Compound & System & Method & Remark & Physisorption adsorption energy at the upper-surface minimum, negative if favorable [eV] \\
\hline
single H$_2$ molecule + free-standing monolayer h-BN with an 16-atom, four-ring pyrene-shaped pore and 10 rim atoms each terminated by one H & relaxed defect asymmetric between its two sides, one designated the upper & HSE06-D3(BJ) on r2SCAN+rVV10 geometries & r2SCAN+rVV10 missed its lab check on the few such cases measured & -0.073 \\